First-principles data

Task: estimate the PET-OMat-S (machine-learned potential) result for B6NP5 (space group Pmm2).
Answer: average volume per atom 10.7 Å³ per atom

Q: What does SOGGA give for InB6As7 (space group No. 146)?
A: The polycrystalline shear wave velocity is 4.156 km s⁻¹ and the Debye temperature from elastic constants is 552.5 K.

Q: What does HSE06 give for Cd3Zn2Te4Se (space group No. 8) (at 6 GPa)?
A: The calculated E_g^dir is 1.857 eV and the hole effective mass (harmonic mean over directions) is 0.254 m_e.

Task: estimate the WC result for LuGa2Al2 (space group No. 139) (+2% biaxial strain in the (001) plane, other dimensions held).
Answer: density of electronic states g(E) within roughly 0.2 eV on either side of the Fermi level 0.429 states/eV per atom